Computed values

We ran HSE06 on Hg2W9O27 [Cm] and found that its magnetic moment per atom is 0.00 μB/atom. When FeO(OH)·H2O [Cmc21] is calculated with r2SCAN+U+rVV10, the calculated energy band gap is 2.33 eV.